Relaxed structures from a DFT study of the aqueous equilibrium [Co(H2O)6]²⁺ + C6H6NO6³⁻ ⇌ [Co(C6H6NO6)(H2O)2]⁻ + 4 H2O; ligand, in any protonation state: nitrilotriacetate

They can include metastable forms and fragments. Learned potentials proposed many of the starting structures.

A dissolved species (6 C, 1 Co, 8 H, 1 N and 7 O atoms, charge -1, quartet), relaxed in B3LYP-D4 in a continuum of water:
23
pbc="F F F"
Co 0.777 1.153 -0.232
N -0.413 -0.65 0.112
C -1.278 -0.766 -1.068
C -0.627 -0.175 -2.324
O 0.284 0.712 -2.137
O -1.033 -0.533 -3.441
C 0.568 -1.736 0.23
C 1.906 -1.249 0.799
O 2.168 0.002 0.667
O 2.682 -2.074 1.308
C -1.151 -0.388 1.355
C -1.443 1.103 1.551
O -0.668 1.926 0.939
O -2.362 1.446 2.311
H -2.195 -0.178 -0.901
H -1.589 -1.806 -1.258
H 0.793 -2.127 -0.775
H 0.187 -2.579 0.83
H -0.528 -0.688 2.212
H -2.087 -0.967 1.415
O 1.998 2.812 -0.632
H 2.438 3.211 0.137
H 1.574 3.551 -1.099

A dissolved species (6 C, 1 Co, 10 H, 1 N and 8 O atoms, charge -1, quartet), relaxed in B3LYP-D4 in a continuum of water:
26
pbc="F F F"
Co 0.452 1.065 -0.383
N -0.11 -0.963 0.27
C -1.377 -1.203 -0.43
C -1.332 -0.647 -1.858
O -0.503 0.303 -2.072
O -2.113 -1.111 -2.711
C 0.974 -1.834 -0.213
C 2.329 -1.121 -0.246
O 2.302 0.154 -0.353
O 3.369 -1.805 -0.221
C -0.224 -0.957 1.737
C -0.235 0.444 2.357
O 0.101 1.426 1.613
O -0.534 0.546 3.563
H -1.651 -2.272 -0.45
H -2.18 -0.662 0.095
H 1.049 -2.762 0.376
H 0.769 -2.13 -1.253
H 0.647 -1.469 2.174
H -1.114 -1.508 2.076
O -1.366 2.461 -0.478
O 1.379 2.823 -1.138
H -1.747 2.479 0.414
H 0.892 3.647 -0.977
H -2.068 2.105 -1.045
H 2.29 2.99 -0.845

A dissolved species (6 C, 1 Co, 8 H, 1 N and 7 O atoms, charge -1, quartet), relaxed in B3LYP-D4 in a continuum of water:
23
pbc="F F F"
Co 0.169 -0.054 -1.401
N -0.07 -0.034 0.773
C 1.145 0.614 1.284
C 1.724 1.628 0.291
O 1.412 1.465 -0.946
O 2.49 2.511 0.706
C -1.293 0.742 1.012
C -2.295 0.618 -0.141
O -1.815 0.291 -1.288
O -3.49 0.881 0.065
C -0.186 -1.446 1.157
C 0.578 -2.37 0.202
O 0.799 -1.918 -0.981
O 0.899 -3.506 0.585
H 1.927 -0.149 1.424
H 0.981 1.096 2.262
H -1.034 1.811 1.072
H -1.78 0.473 1.964
H 0.138 -1.625 2.195
H -1.242 -1.752 1.089
O 0.375 -0.027 -3.494
H -0.445 0.132 -3.99
H 1.014 0.618 -3.84

A dissolved species (6 C, 1 Co, 12 H, 1 N and 9 O atoms, charge -1, quartet), relaxed in B3LYP-D4 in a continuum of water:
29
pbc="F F F"
Co 0.163 -0.957 0.256
N -0.086 1.209 -0.34
C 0.917 1.463 -1.379
C 1.099 0.244 -2.286
O 0.758 -0.879 -1.793
O 1.596 0.405 -3.42
C -1.456 1.346 -0.84
C -2.43 0.476 -0.044
O -1.923 -0.521 0.565
O -3.646 0.758 -0.064
C 0.148 2.001 0.871
C 1.232 1.375 1.75
O 1.444 0.131 1.582
O 1.81 2.091 2.594
H 0.676 2.355 -1.981
H 1.893 1.644 -0.903
H -1.501 0.987 -1.88
H -1.795 2.396 -0.844
H -0.771 2.015 1.477
H 0.401 3.05 0.639
O -0.853 -2.817 -0.567
O -0.237 -1.98 2.247
O 1.979 -2.33 0.287
H 0.261 -1.423 2.868
H -0.679 -2.816 -1.522
H 2.068 -2.793 1.135
H -1.795 -2.596 -0.484
H -1.17 -1.801 2.447
H 1.895 -3.037 -0.372

A dissolved species (6 C, 1 Co, 10 H, 1 N and 8 O atoms, charge -1, quartet), relaxed in B3LYP-D4 in a continuum of water:
26
pbc="F F F"
Co 0.412 0.956 0.509
N -0.595 -0.759 -0.434
C -0.374 -0.677 -1.887
C 0.653 0.379 -2.31
O 1.058 1.207 -1.426
O 1.013 0.394 -3.504
C -2.013 -0.616 -0.064
C -2.437 0.849 0.084
O -1.515 1.684 0.381
O -3.642 1.141 -0.036
C 0.038 -1.916 0.209
C 0.277 -1.658 1.702
O 0.358 -0.434 2.063
O 0.412 -2.632 2.467
H -1.314 -0.399 -2.389
H -0.075 -1.651 -2.305
H -2.677 -1.132 -0.776
H -2.181 -1.074 0.922
H 1.028 -2.077 -0.247
H -0.546 -2.843 0.077
O 0.969 2.735 1.537
O 2.626 0.453 0.732
H 0.472 3.535 1.301
H 1.906 2.986 1.499
H 2.939 0.491 1.65
H 3.206 1.056 0.242

A dissolved species with 12 outer waters (6 C, 1 Co, 34 H, 1 N and 20 O atoms, charge -1, quartet), relaxed in B3LYP-D4 in a continuum of water:
62
pbc="F F F"
Co 0.142 0.257 0.018
N -0.21 -1.869 0.467
C -1.233 -2.299 -0.498
C -1.093 -1.581 -1.841
O -0.457 -0.476 -1.848
O -1.653 -2.083 -2.841
C 1.081 -2.557 0.255
C 2.298 -1.635 0.302
O 2.113 -0.411 0.01
O 3.416 -2.128 0.571
C -0.645 -1.92 1.873
C -0.041 -0.797 2.722
O 0.195 0.304 2.119
O 0.136 -0.991 3.941
H -1.233 -3.389 -0.658
H -2.227 -2.021 -0.115
H 1.212 -3.382 0.971
H 1.097 -3.001 -0.752
H -0.428 -2.895 2.336
H -1.733 -1.763 1.914
O -1.862 1.069 0.246
O 0.801 2.217 -0.443
H -1.762 1.995 0.553
H 0.198 2.882 -0.025
H -2.418 1.13 -0.575
H 1.691 2.366 -0.061
O -4.366 -1.099 -2.835
H -4.494 -0.922 -3.797
H -3.515 -1.578 -2.802
O -1.066 1.497 -3.603
H -0.734 0.798 -2.985
H -0.429 2.224 -3.547
O -1.074 3.68 0.864
H -0.682 3.968 1.732
H -1.491 4.465 0.48
O -3.373 1.362 -1.991
H -3.759 0.498 -2.274
H -2.652 1.534 -2.634
O -1.662 -0.706 -5.241
H -1.4 0.186 -4.933
H -1.624 -1.237 -4.408
O 3.353 1.878 0.859
H 2.946 2.01 1.745
H 3.024 0.994 0.574
O 0.113 4.289 3.219
H 0.629 5.109 3.181
H 0.787 3.56 3.262
O 3.74 -4.778 1.23
H 3.618 -3.828 0.989
H 4.7 -4.892 1.299
O -4.368 -0.511 -5.552
H -4.671 -1.222 -6.137
H -3.378 -0.59 -5.537
O 1.868 0.544 5.427
H 1.385 0.895 6.191
H 1.201 0.009 4.927
O 5.377 -0.271 1.338
H 4.904 0.58 1.273
H 4.708 -0.927 1.038
O 1.811 2.173 3.172
H 1.181 1.512 2.783
H 2.005 1.776 4.051

A dissolved species with 12 outer waters (6 C, 1 Co, 34 H, 1 N and 20 O atoms, charge -1, quartet), relaxed in B3LYP-D4 in a continuum of water:
62
pbc="F F F"
Co 0.173 0.518 -0.599
N -0.506 -1.518 -0.053
C -1.796 -1.655 -0.747
C -1.794 -0.935 -2.096
O -0.81 -0.163 -2.34
O -2.769 -1.09 -2.863
C 0.518 -2.424 -0.603
C 1.903 -1.792 -0.696
O 1.963 -0.523 -0.778
O 2.904 -2.543 -0.737
C -0.601 -1.587 1.415
C -0.015 -0.382 2.149
O 0.345 0.632 1.469
O 0.04 -0.435 3.4
H -2.087 -2.709 -0.894
H -2.582 -1.179 -0.143
H 0.576 -3.363 -0.031
H 0.252 -2.693 -1.636
H -0.114 -2.494 1.804
H -1.655 -1.642 1.725
O -1.687 1.68 -0.249
O 0.944 2.337 -1.312
H -2.201 1.425 0.56
H 0.57 3.105 -0.813
H -2.33 1.725 -0.996
H 1.925 2.485 -1.383
O -1.425 1.837 4.149
H -0.9 1.01 4.083
H -0.823 2.493 3.737
O 0.53 3.113 2.563
H 1.408 3.307 2.923
H 0.583 2.193 2.2
O -0.48 4.126 0.182
H -0.074 3.94 1.059
H -1.096 3.367 0.064
O 2.727 -5.28 -0.523
H 2.781 -4.297 -0.6
H 3.636 -5.587 -0.657
O -4.948 -2.559 -2.066
H -4.165 -2.028 -2.355
H -5.668 -2.269 -2.645
O -3.291 1.907 -2.514
H -3.387 0.973 -2.773
H -2.488 2.196 -3.002
O 4.27 0.687 0.075
H 3.407 0.264 -0.149
H 4.91 0.027 -0.27
O 3.597 2.796 -1.479
H 3.925 2.667 -2.382
H 3.975 2.043 -0.953
O 5.482 -1.623 -0.969
H 4.551 -1.961 -0.942
H 5.7 -1.566 -1.912
O -3.028 1.06 2.029
H -3.884 1.511 2.085
H -2.51 1.39 2.805
O -1.109 -2.51 4.791
H -0.691 -1.768 4.291
H -1.068 -2.236 5.719
O -0.72 2.203 -3.688
H -0.779 1.253 -3.434
H -0.115 2.54 -2.998

A dissolved species with 12 outer waters (6 C, 1 Co, 36 H, 1 N and 21 O atoms, charge -1, quartet), relaxed in B3LYP-D4 in a continuum of water:
65
pbc="F F F"
Co 0.767 -0.071 0.409
N 0.416 2.259 0.111
C 1.638 2.754 -0.525
C 2.155 1.751 -1.555
O 2.042 0.52 -1.244
O 2.674 2.161 -2.616
C -0.758 2.434 -0.744
C -1.796 1.355 -0.476
O -1.367 0.23 -0.087
O -3.011 1.606 -0.687
C 0.204 2.803 1.456
C 1.015 2.049 2.504
O 1.471 0.917 2.175
O 1.156 2.559 3.644
H 1.492 3.743 -0.991
H 2.427 2.856 0.236
H -0.467 2.315 -1.799
H -1.204 3.437 -0.639
H -0.853 2.677 1.735
H 0.425 3.883 1.509
O 0.43 -1.807 -1.023
O -0.286 -1.378 1.98
O 2.602 -1.3 1.029
H 0.36 -1.534 2.708
H 0.099 -1.372 -1.856
H 2.469 -1.598 1.951
H -0.278 -2.394 -0.687
H -1.054 -0.888 2.371
H 2.737 -2.101 0.476
O -2.432 -0.002 2.935
H -2.805 -0.336 3.764
H -3.172 -0.054 2.278
O 1.997 0.189 -4.552
H 2.569 -0.508 -4.176
H 2.22 0.957 -3.977
O -4.412 -0.094 0.998
H -4.013 0.577 0.392
H -4.207 -0.927 0.531
O 1.802 -1.745 3.723
H 1.864 -2.521 4.298
H 1.889 -0.955 4.317
O 3.633 -1.218 -2.618
H 3.091 -0.565 -2.101
H 4.529 -0.85 -2.63
O -2.675 -1.952 -3.612
H -2.543 -2.877 -3.865
H -2.817 -1.972 -2.632
O 1.929 0.505 5.301
H 1.697 1.276 4.718
H 2.823 0.696 5.625
O -3.014 -1.842 -0.869
H -2.433 -1.084 -0.616
H -2.569 -2.604 -0.446
O 2.745 -3.267 -0.96
H 1.842 -2.886 -1.068
H 3.27 -2.69 -1.558
O -1.245 -3.456 0.547
H -0.847 -4.313 0.754
H -0.883 -2.808 1.204
O -3.862 4.066 -1.53
H -4.802 3.942 -1.728
H -3.549 3.177 -1.228
O -0.382 -0.444 -3.172
H -1.094 -0.968 -3.598
H 0.351 -0.311 -3.812

A dissolved species with 12 outer waters (6 C, 1 Co, 36 H, 1 N and 21 O atoms, charge -1, quartet), relaxed in B3LYP-D4 in a continuum of water:
65
pbc="F F F"
Co 0.167 -0.696 0.13
N -0.05 1.45 -0.8
C 0.846 1.453 -1.959
C 0.799 0.108 -2.677
O 0.329 -0.87 -2.037
O 1.256 0.025 -3.85
C -1.455 1.606 -1.183
C -2.391 0.868 -0.234
O -1.889 -0.042 0.487
O -3.613 1.165 -0.245
C 0.353 2.405 0.23
C 1.5 1.875 1.08
O 1.689 0.623 1.085
O 2.167 2.699 1.757
H 0.618 2.272 -2.663
H 1.883 1.597 -1.62
H -1.619 1.159 -2.175
H -1.752 2.665 -1.256
H -0.487 2.569 0.924
H 0.62 3.389 -0.192
O -0.859 -2.704 -0.176
O -0.019 -1.324 2.306
O 2.012 -1.984 -0.069
H 0.095 -0.573 2.945
H -0.337 -3.18 -0.853
H 2.178 -2.432 0.791
H -1.776 -2.633 -0.539
H -0.944 -1.631 2.44
H 1.801 -2.701 -0.709
O -2.778 -1.762 2.366
H -3.003 -2.594 1.922
H -2.652 -1.113 1.631
O -4.611 3.152 -1.855
H -5.573 3.066 -1.78
H -4.25 2.435 -1.278
O 1.516 5.361 1.839
H 2.004 5.703 2.602
H 1.747 4.4 1.803
O 2.022 2.244 -5.254
H 2.418 1.892 -6.064
H 1.751 1.444 -4.739
O -5.158 -1.01 0.255
H -4.634 -0.174 0.157
H -5.023 -1.272 1.179
O 0.197 0.694 4.113
H 1.122 1.027 4.235
H -0.083 0.393 4.99
O 1.48 -2.671 -4.372
H 2.369 -2.816 -4.731
H 1.416 -1.691 -4.226
O -3.391 -2.539 -1.217
H -4.056 -2.042 -0.678
H -3.791 -3.407 -1.373
O 2.773 1.66 4.222
H 3.242 0.857 3.91
H 2.626 2.145 3.375
O 2.242 -2.891 2.563
H 2.857 -2.137 2.707
H 1.357 -2.46 2.605
O 3.634 -0.489 2.637
H 4.491 -0.436 2.19
H 2.983 -0.066 2.017
O 1.066 -3.835 -1.914
H 1.34 -4.763 -1.953
H 1.228 -3.461 -2.818
